Simulation summary

| formula | symmetry | system | method | remark | result | experiment |
|---|---|---|---|---|---|---|
| tetragonal TiN (titanium(III) nitride) | I4/mmm | - | DFT-r2SCAN | - | density of states within about 0.4 eV of the Fermi level 0.396 states/eV per atom | - |
| Al4P3Sb | Amm2 | - | DFT-PBE | - | volume 23.0 Å³/atom | - |
| Na3PSe4 | P-421c | (100) surface, 18.4 Å film | DFT-PBE | - | mean distance to the nearest neighbour 2.517 Å; distance between the film's outermost nuclei 17.66 Å; shortest distance between two atoms 2.215 Å | - |
| orthorhombic HfPtSi2 (010) surface | Pmn21 | 17.1-Å-thick slab | DFT-PBEsol | - | mean distance to the nearest neighbour 2.522 Å; distance between the film's outermost nuclei 15.89 Å; shortest distance between two atoms 2.356 Å | - |
| orthorhombic Ti3CoPd2Ge3 | Amm2 | - | PET-OMat-S (machine-learned potential) | - | lowest optical phonon at the zone centre (negative if imaginary) 61.04 cm⁻¹ | - |
| rhombohedral CuAl7 | R-3m | - | DFT-PBE | - | density of states within about 0.4 eV of the Fermi level 0.370 states/eV per atom | - |
| alpha-trisilicon tetranitride | - | carbon on the nitrogen site (C_N) (site 2 of 4), 1 out of 16 | PW91 | doubtful | net spin moment of the cell 0.500 μB; largest spin moment on one atom 0.176 μB | - |
| monoclinic In2Al5 (100) surface | C2/m | 13.4-Å-thick slab | PBEsol+D3(BJ) | doubtful | density of states within about 0.2 eV of the Fermi level 0.425 states/eV per atom | - |
| monoclinic BiSb3Se2Te4 (010) surface | Cm | 6.3-Å-thick slab | DFT (LDA) | - | electron affinity 4.49 eV | - |
| monoclinic LaYO3 (lanthanum yttriate) | C2/m | neutral yttrium on the lanthanum site (Y_La), supercell size: 30 atoms, reference: pure elements | MACE-MPA-0 (machine-learned potential) | - | formation energy -0.28 eV | - |
| monoclinic InGa2AlAs4 | Pm | selenium on the arsenic site (Se_As) (next to 1 Al, 1 Ga and 2 In), 6.25% Se doping | DFT-PBEsol | - | lattice constant a 7.102 Å; lattice constant b 4.086 Å; lattice constant c 7.100 Å; mean distance from the doped site to its 4 nearest neighbours 2.609 Å; change in volume per atom 1.066 % | - |
| rhombohedral HfSiC2 | R3m | neutral silicon vacancy (V_Si), supercell size: 28 atoms, reference: pure elements | PET-OMat-S (machine-learned potential) | - | formation energy 5.76 eV | - |
| tetragonal lanthanum carbide (001) surface | I4/mmm | 9.8-Å-thick slab | DFT-r2SCAN | - | work function 3.99 eV | - |
| wurtzite indium monoantimonide (11-20) surface | - | 9.4-Å-thick slab | PBE+D3 | - | calculated band gap 0.99 eV | bulk InSb (sphalerite, F-43m): band gap = 0.17 eV (300 K, direct) |
| orthorhombic LiAuS | Fddd | zinc on the lithium site (Zn_Li), 1 out of 8 | PBE+D3(BJ) | doubtful: it includes the strain energy of another functional's geometry | substitution energy 2.83 eV | - |
| Nb3VS4Se4 | - | two-dimensional (2D) nanosheet | RPBE | doubtful: it includes the strain energy of another functional's geometry | energy of mixing from VSSe and NbSSe as such sheets 0.720 meV/atom | - |
| α-quartz GeO2 | P3221 | - | HSE06@PBE | - | calculated band gap 5.29 eV | band gap = 6.6 eV (hexagonal, quartz type) |
| cubic CuNi3Al4 | Im-3m | - | DFT (LDA) | doubtful: it includes the strain energy of another functional's geometry | formation energy -0.57 eV/atom | - |
| rhombohedral PtPdSi4 (11-20) surface | R-3m | 8.7-Å-thick slab | DFT-PBEsol | - | density of states within about 0.2 eV of the Fermi level 0.427 states/eV per atom | - |
| cubic TaRu3 | Pm-3m | - | DFT-r2SCAN | - | density of states within about 0.2 eV of the Fermi level 1.028 states/eV per atom; mean Fermi velocity 5.195 10⁵ m/s | - |
| cubic Al4AsP3 | P-43m | neutral aluminum on the phosphorus site (Al_P), periodic cell with 32 atoms | DFT-r2SCAN | - | largest spin moment on one atom 0.185 μB | - |
| Mo3CrN4 | P-3m1 | V substituting for Cr, 1 in 4 | DFT-r2SCAN | doubtful | density of states within about 0.4 eV of the Fermi level 0.361 states/eV per atom; spin polarisation near the Fermi level -4.77 %; net spin moment of the cell 5.456 μB; largest spin moment on one atom 2.167 μB | - |
| orthorhombic Re2MoO9 | Cmmm | - | DFT-PBEsol | doubtful | density of states within about 0.4 eV of the Fermi level 0.302 states/eV per atom | - |
| orthorhombic ThCoGa4 (110) surface | Cmcm | 8.0-Å-thick slab | DFT-PBEsol | - | surface energy 1.51 J/m2 | - |
| monoclinic RuCo5 (100) surface | C2/m | 6.1-Å-thick slab | DFT-r2SCAN | - | magnetic moment 1.67 μB/atom | - |
| WMoS3Te | Pm | sheet, 1 layer | DFT (LDA) | doubtful | ionization potential 6.14 eV | - |
| WSe2 | - | neutral W vacancy in a sheet, 36-atom cell | DFT-PBEsol | - | height between the outermost atoms 3.368 Å; mean outward shift of the defect site's first shell of neighbours -0.022 Å; largest shift of a host atom 0.047 Å | - |
| Al5PAs4 | R3m | (11-20) surface, 4.0 Å film | DFT-PBE | - | surface energy 0.58 J/m2 | - |
| Bi2GaSbS6 | - | sheet | RPBE | doubtful: it includes the strain energy of another functional's geometry | formation energy -0.25 eV/atom | - |
| TiMoN2 | P-3m1 | (10-10) surface, 12.3 Å film | DFT-PBEsol | - | mean distance to the nearest neighbour 2.039 Å; distance between the film's outermost nuclei 10.78 Å; shortest distance between two atoms 1.927 Å | - |
| rutile-type chromium(IV) oxide (100) surface | - | 6.6-Å-thick slab | DFT-PBEsol | doubtful: differences from other cells or methods may come from unequal k-meshes, smearings or other settings | largest spin moment on one atom 1.845 μB | - |
| Ni4MnCu3 | I4/mmm | Pd substituting for Cu (next to 4 Cu and 8 Ni), 16.7% Pd | DFT-PBEsol | doubtful | density of states within about 0.4 eV of the Fermi level 0.958 states/eV per atom; spin polarisation near the Fermi level -25.75 % | - |